Calculated properties

* ordered Ta0.5Nb0.5W2Mo in P-4m2: SCAN N(E) within ~0.4 eV of EF 0.409 states/eV per atom
* In3Se4 in R-3m: v2-sregTM N(E) within ~0.4 eV of EF 0.203 states/eV per atom